Simulation summary

Crystal; Symmetry; Theory; Result
HfZrPt2Sn2; Pm; r2SCAN meta-GGA; "density-of-states mass of conduction electrons 1.8 mₑ; effective density of states for electrons at room temperature 6.1e+19 cm^-3; E_CB2 − E_CB1 0.00 eV; effective mass of holes 0.72 mₑ; effective hole mass for density of states calculations 2.5 mₑ; N_V (300 K) 9.6e+19 cm^-3"
Ga2SbTe4Cl7; P21/c; r2SCAN+rVV10; "density-of-states mass of conduction electrons 1.8 mₑ; effective density of states for electrons at room temperature 6.2e+19 cm^-3; E_CB2 − E_CB1 0.00 eV; effective mass of holes 1.8 mₑ; effective hole mass for density of states calculations 3.3 mₑ; N_V (300 K) 1.5e+20 cm^-3"
C12H23Al2NO; P-1; r2SCAN+rVV10; "density-of-states mass of conduction electrons 14 mₑ; effective density of states for electrons at room temperature 1.4e+21 cm^-3; E_CB2 − E_CB1 0.00 eV; effective mass of holes 9.4 mₑ; effective hole mass for density of states calculations 8.7 mₑ; N_V (300 K) 6.4e+20 cm^-3"
NaBaFeAmO6; F-43m; r2SCAN+U; "density-of-states mass of conduction electrons 6.3 mₑ; effective density of states for electrons at room temperature 4e+20 cm^-3; splitting between the lowest CB and the next like-spin CB 0.55 eV; energy separation to the opposite-spin conduction band minimum 1.56 eV; effective mass of holes 5.9 mₑ; effective hole mass for density of states calculations 10 mₑ"
BiGaZrO5; C2/c; r2SCAN meta-GGA; "density-of-states mass of conduction electrons 1.9 mₑ; effective density of states for electrons at room temperature 6.4e+19 cm^-3; E_CB2 − E_CB1 1.15 eV; effective mass of holes 1.0 mₑ; effective hole mass for density of states calculations 1.2 mₑ; N_V (300 K) 3.4e+19 cm^-3"
Cs3HClF; P2_1/m; r2SCAN+rVV10; "density-of-states mass of conduction electrons 4.1 mₑ; effective density of states for electrons at room temperature 2.1e+20 cm^-3; E_CB2 − E_CB1 0.21 eV; effective mass of holes 18 mₑ; effective hole mass for density of states calculations 19 mₑ; N_V (300 K) 2.1e+21 cm^-3"
monopotassium phosphoramidate; P2_1/c; r2SCAN meta-GGA; "density-of-states mass of conduction electrons 0.56 mₑ; effective density of states for electrons at room temperature 1.1e+19 cm^-3; E_CB2 − E_CB1 1.08 eV; effective mass of holes 47 mₑ; effective hole mass for density of states calculations 19 mₑ; N_V (300 K) 2.1e+21 cm^-3"
C7H11KO9S; P-1; r2SCAN+rVV10; "density-of-states mass of conduction electrons 13 mₑ; effective density of states for electrons at room temperature 1.2e+21 cm^-3; E_CB2 − E_CB1 0.05 eV; effective mass of holes 16 mₑ; effective hole mass for density of states calculations 11 mₑ; N_V (300 K) 9.2e+20 cm^-3"
Ba2ZnPuS5; Cmc2_1; r2SCAN+rVV10; "density-of-states mass of conduction electrons 7.2 mₑ; effective density of states for electrons at room temperature 4.8e+20 cm^-3; splitting between the lowest CB and the next like-spin CB 0.00 eV; energy separation to the opposite-spin conduction band minimum 1.34 eV; effective mass of holes 3.3 mₑ; effective hole mass for density of states calculations 2.6 mₑ"
Rb2CdP2Se6; P2_1/c; r2SCAN+rVV10; "density-of-states mass of conduction electrons 1.4 mₑ; effective density of states for electrons at room temperature 4.1e+19 cm^-3; E_CB2 − E_CB1 0.18 eV; effective mass of holes 1.4 mₑ; effective hole mass for density of states calculations 2.2 mₑ; N_V (300 K) 8.3e+19 cm^-3"
Sr2AlWO6; I4/mmm; r2SCAN+U; "density-of-states mass of conduction electrons 2.5 mₑ; effective density of states for electrons at room temperature 9.9e+19 cm^-3; splitting between the lowest CB and the next like-spin CB 0.07 eV; effective mass of holes 2.9 mₑ; effective hole mass for density of states calculations 4.7 mₑ; N_V (300 K) 2.5e+20 cm^-3"
Na3Ce2PuS6; C2/m; r2SCAN meta-GGA; "density-of-states mass of conduction electrons 15 mₑ; effective density of states for electrons at room temperature 1.5e+21 cm^-3; splitting between the lowest CB and the next like-spin CB 0.02 eV; effective hole mass for density of states calculations 26 mₑ; N_V (300 K) 3.3e+21 cm^-3; energy separation to the next valence band of the same spin 0.02 eV"